Simulation summary

1. Cu6SnWSe4S4 (space group Imm2): PBEsol lowest optical phonon at the zone centre (negative if imaginary) 45.85 cm⁻¹